Computed values

r2SCAN meta-GGA gives AuTlI4 in C2/m (at 2 GPa) a lowest photon energy hν with α ≥ 10 μm⁻¹ of 1.181 eV, a reflectance at 589 nm of 29.09 %, a n(589 nm) of 1.992, an extinction coefficient κ (λ = 589 nm) of 1.511, a n(193 nm) of 1.442 and an extinction coefficient κ (λ = 193 nm) of 1.617.

As measured, PbTiO3 (tetragonal, P4mm) has a refractive index of 2.75 (at 589 nm). HSE06 hybrid DFT gives cubic PbTiO3 in Pm-3m a lowest photon energy hν with α ≥ 10 μm⁻¹ of 4.048 eV, a reflectance at 589 nm of 19.71 %, a n(589 nm) of 2.597, an extinction coefficient κ (λ = 589 nm) of 0.000, a n(193 nm) of 2.601 and an extinction coefficient κ (λ = 193 nm) of 1.774.

As measured, La2Si2O7 (phase not stated) at ambient pressure has a refractive index of 1.752 (at 589 nm, least principal value). HSE06 hybrid DFT predicts that La2Si2O7 in #12 (P = 10 GPa) has a lowest photon energy hν with α ≥ 10 μm⁻¹ of 7.359 eV, a reflectance at 589 nm of 7.863 %, a n(589 nm) of 1.779, an extinction coefficient κ (λ = 589 nm) of 0.000, a n(193 nm) of 2.058 and an extinction coefficient κ (λ = 193 nm) of 0.001.

r2SCAN meta-GGA gives Mg3Zn3Se5Te in P3m1 a lowest photon energy hν with α ≥ 10 μm⁻¹ of 3.469 eV, a reflectance at 589 nm of 19.32 %, a n(589 nm) of 2.569, an extinction coefficient κ (λ = 589 nm) of 0.013, a n(193 nm) of 2.213 and an extinction coefficient κ (λ = 193 nm) of 1.798.

HSE06 hybrid DFT predicts that the strontium scandium oxide Sr2Sc2O5 in #123 has a lowest photon energy hν with α ≥ 10 μm⁻¹ of 5.787 eV, a reflectance at 589 nm of 10.32 %, a n(589 nm) of 1.946, an extinction coefficient κ (λ = 589 nm) of 0.000, a n(193 nm) of 2.498 and an extinction coefficient κ (λ = 193 nm) of 0.543.

TASK gives B3 MgTe a lowest photon energy hν with α ≥ 10 μm⁻¹ of 5.482 eV, a reflectance at 589 nm of 12.02 %, a n(589 nm) of 2.062, an extinction coefficient κ (λ = 589 nm) of 0.000, a n(193 nm) of 3.288 and an extinction coefficient κ (λ = 193 nm) of 2.167.

HSE06 hybrid DFT predicts that Mg2Ti2Ir2InAl in #115 has a lowest photon energy hν with α ≥ 10 μm⁻¹ of 1.943 eV, a reflectance at 589 nm of 49.70 %, a n(589 nm) of 5.595, an extinction coefficient κ (λ = 589 nm) of 1.000, a n(193 nm) of 1.974 and an extinction coefficient κ (λ = 193 nm) of 2.738.

GGA-PBEsol gives the zinc indium tin oxide ZnIn2SnO6 in #146 a lowest photon energy hν with α ≥ 10 μm⁻¹ of 2.979 eV, a reflectance at 589 nm of 17.29 %, a n(589 nm) of 2.406, an extinction coefficient κ (λ = 589 nm) of 0.189, a n(193 nm) of 2.093 and an extinction coefficient κ (λ = 193 nm) of 0.824.

GGA-PBEsol gives Rb3CoH6 in Fm-3m (at 3 GPa) a lowest photon energy hν with α ≥ 10 μm⁻¹ of 3.937 eV, a reflectance at 589 nm of 12.88 %, a n(589 nm) of 2.119, an extinction coefficient κ (λ = 589 nm) of 0.000, a n(193 nm) of 1.600 and an extinction coefficient κ (λ = 193 nm) of 0.717.

r2SCAN meta-GGA gives the calcium tin zinc oxide Ca2SnZnO4 in #10 (P = 16 GPa) a lowest photon energy hν with α ≥ 10 μm⁻¹ of 1.974 eV, a reflectance at 589 nm of 25.74 %, a n(589 nm) of 2.861, an extinction coefficient κ (λ = 589 nm) of 0.710, a n(193 nm) of 2.350 and an extinction coefficient κ (λ = 193 nm) of 1.298.

r²SCAN+D3(BJ) gives SiH4 in C2/c (at 6 GPa) a lowest photon energy hν with α ≥ 10 μm⁻¹ of 6.485 eV, a reflectance at 589 nm of 9.940 %, a n(589 nm) of 1.921, an extinction coefficient κ (λ = 589 nm) of 0.000, a n(193 nm) of 2.788 and an extinction coefficient κ (λ = 193 nm) of 0.126.

HSE06 hybrid DFT gives K2MgCl2I2 in #139 (P = 1 GPa) a lowest photon energy hν with α ≥ 10 μm⁻¹ of 6.088 eV, a reflectance at 589 nm of 8.066 %, a n(589 nm) of 1.793, an extinction coefficient κ (λ = 589 nm) of 0.000, a n(193 nm) of 2.379 and an extinction coefficient κ (λ = 193 nm) of 0.207.

r2SCAN meta-GGA gives IrAsTe in #29 (uniaxial strain ∥ [010]: -2.25%) a lowest photon energy hν with α ≥ 10 μm⁻¹ of 1.959 eV, a reflectance at 589 nm of 47.63 %, a n(589 nm) of 5.342, an extinction coefficient κ (λ = 589 nm) of 0.763, a n(193 nm) of 1.657 and an extinction coefficient κ (λ = 193 nm) of 2.681.

HSE06 hybrid DFT gives the scandium vanadium chromium oxide ScVCr2O6 in #146 (remark: not the ground state) a lowest photon energy hν with α ≥ 10 μm⁻¹ of 3.659 eV, a reflectance at 589 nm of 15.23 %, a n(589 nm) of 2.280, an extinction coefficient κ (λ = 589 nm) of 0.000, a n(193 nm) of 2.517 and an extinction coefficient κ (λ = 193 nm) of 0.328.

Measurements on MoS2 (hexagonal, P63/mmc) find a refractive index of 4.7 (at 589 nm, single value for anisotropic crystal). TASK gives the molybdenum sulfide MoS2 in #187 a lowest photon energy hν with α ≥ 10 μm⁻¹ of 2.030 eV, a reflectance at 589 nm of 38.16 %, a n(589 nm) of 4.150, a n(193 nm) of 2.091 and an extinction coefficient κ (λ = 193 nm) of 2.569.

rev-vdW-DF2 predicts that AsF3 in Ama2 has a lowest photon energy hν with α ≥ 10 μm⁻¹ of 5.516 eV, a reflectance at 589 nm of 6.387 %, a n(589 nm) of 1.676, an extinction coefficient κ (λ = 589 nm) of 0.000, a n(193 nm) of 1.524 and an extinction coefficient κ (λ = 193 nm) of 0.969.

In experiments on Y2O3 (B, C2/m) at ambient pressure, the refractive index is 1.97 (at 589 nm). r2SCAN meta-GGA predicts that monoclinic Y2O3 in C2/m (at 5 GPa) has a lowest photon energy hν with α ≥ 10 μm⁻¹ of 5.574 eV, a reflectance at 589 nm of 11.85 %, a n(589 nm) of 2.050, an extinction coefficient κ (λ = 589 nm) of 0.000, a n(193 nm) of 2.657 and an extinction coefficient κ (λ = 193 nm) of 0.533.

HSE06 hybrid DFT gives Cd2LuSbO6 in #12 (using the Ca2LuSbO6 cell parameters) a lowest photon energy hν with α ≥ 10 μm⁻¹ of 4.282 eV, a reflectance at 589 nm of 11.63 %, a n(589 nm) of 2.035, an extinction coefficient κ (λ = 589 nm) of 0.000, a n(193 nm) of 2.224 and an extinction coefficient κ (λ = 193 nm) of 0.510.

r2SCAN meta-GGA gives In3GaAl2Sb5P in #8 (using the In3GaAl2As5P cell parameters) a lowest photon energy hν with α ≥ 10 μm⁻¹ of 2.510 eV, a reflectance at 589 nm of 35.76 %, a n(589 nm) of 3.970, an extinction coefficient κ (λ = 589 nm) of 0.145, a n(193 nm) of 1.137 and an extinction coefficient κ (λ = 193 nm) of 2.726.

GGA-PBEsol gives CsICl6 in #148 ((0001)-plane biaxial strain: -4.5%) a lowest photon energy hν with α ≥ 10 μm⁻¹ of 2.378 eV, a n(589 nm) of 3.123, an extinction coefficient κ (λ = 589 nm) of 0.004, a n(193 nm) of 1.400 and an extinction coefficient κ (λ = 193 nm) of 0.000.

r2SCAN meta-GGA predicts that the hafnium vanadium tungsten oxide HfV2WO10 in #75 (remark: doubtful: the cell's symmetry or starting geometry may have kept it from a lower structure) has a lowest photon energy hν with α ≥ 10 μm⁻¹ of 3.354 eV.

mBEEF predicts that the lutetium molybdenum tungsten nitride Lu2MoWN6 in #146 has a lowest photon energy hν with α ≥ 10 μm⁻¹ of 1.976 eV, a reflectance at 589 nm of 41.86 %, a n(589 nm) of 4.484, an extinction coefficient κ (λ = 589 nm) of 0.880, a n(193 nm) of 2.335 and an extinction coefficient κ (λ = 193 nm) of 1.512.

Measurements on Xe (solid, Fm-3m) find a refractive index of 1.49 (40 K). rVV10 gives Xe in #229 a lowest photon energy hν with α ≥ 10 μm⁻¹ of 6.533 eV, a reflectance at 589 nm of 6.668 %, a n(589 nm) of 1.696, an extinction coefficient κ (λ = 589 nm) of 0.000, a n(193 nm) of 2.176 and an extinction coefficient κ (λ = 193 nm) of 0.139.

Experiment gives Se (amorphous, glassy) a refractive index of 2.94 (at 400 nm). DSH gives Se in #63 a lowest photon energy hν with α ≥ 10 μm⁻¹ of 2.188 eV, a reflectance at 589 nm of 35.15 %, a n(589 nm) of 3.884, an extinction coefficient κ (λ = 589 nm) of 0.325, a n(193 nm) of 1.624 and an extinction coefficient κ (λ = 193 nm) of 0.873.

HSE06 hybrid DFT predicts that Mg3HgSSe3 in #6 has a lowest photon energy hν with α ≥ 10 μm⁻¹ of 3.375 eV, a reflectance at 589 nm of 16.44 %, a n(589 nm) of 2.364, an extinction coefficient κ (λ = 589 nm) of 0.002, a n(193 nm) of 2.694 and an extinction coefficient κ (λ = 193 nm) of 1.216.

mBJ gives the strontium tin lead oxide Sr8SnPbO12 in #148 (uniaxial strain ∥ [11-20]: +2%) a lowest photon energy hν with α ≥ 10 μm⁻¹ of 3.974 eV, a reflectance at 589 nm of 9.254 %, a n(589 nm) of 1.874, an extinction coefficient κ (λ = 589 nm) of 0.000, a n(193 nm) of 1.980 and an extinction coefficient κ (λ = 193 nm) of 0.782.

DD-r²SCANH gives the sodium copper selenide NaCuSe in #67 ((001)-plane biaxial strain: -1%) a lowest photon energy hν with α ≥ 10 μm⁻¹ of 4.515 eV, a reflectance at 589 nm of 13.90 %, a n(589 nm) of 2.189, an extinction coefficient κ (λ = 589 nm) of 0.000, a n(193 nm) of 1.975 and an extinction coefficient κ (λ = 193 nm) of 1.634.

HSE06 hybrid DFT gives Cs2KRhCl6 in Fm-3m a lowest photon energy hν with α ≥ 10 μm⁻¹ of 4.983 eV, a reflectance at 589 nm of 7.998 %, a n(589 nm) of 1.789, an extinction coefficient κ (λ = 589 nm) of 0.000, a n(193 nm) of 2.552 and an extinction coefficient κ (λ = 193 nm) of 0.319.

DFT-LDA gives NaHS in #129 a lowest photon energy hν with α ≥ 10 μm⁻¹ of 4.584 eV, a reflectance at 589 nm of 12.04 %, a n(589 nm) of 2.063, an extinction coefficient κ (λ = 589 nm) of 0.000, a n(193 nm) of 2.218 and an extinction coefficient κ (λ = 193 nm) of 1.501.

DD-r²SCANH gives Mg2PbZnTe4 in Pm a lowest photon energy hν with α ≥ 10 μm⁻¹ of 2.672 eV, a reflectance at 589 nm of 25.34 %, a n(589 nm) of 3.027, an extinction coefficient κ (λ = 589 nm) of 0.000, a n(193 nm) of 1.871 and an extinction coefficient κ (λ = 193 nm) of 2.152.

HSE06 hybrid DFT predicts that Ca3Ga3Sn2VO14 in P321 (on the lattice of Ca3Al3Sn2VO14) has a lowest photon energy hν with α ≥ 10 μm⁻¹ of 3.705 eV, a reflectance at 589 nm of 11.79 %, a n(589 nm) of 2.046, a n(193 nm) of 2.054 and an extinction coefficient κ (λ = 193 nm) of 0.676.

ωB97X predicts that H2Ca2O3 in #164 (uniaxial strain ∥ [11-20]: +0.8%) has a lowest photon energy hν with α ≥ 10 μm⁻¹ of 11.08 eV, a reflectance at 589 nm of 4.049 %, a n(589 nm) of 1.504, an extinction coefficient κ (λ = 589 nm) of 0.000, a n(193 nm) of 1.569 and an extinction coefficient κ (λ = 193 nm) of 0.000.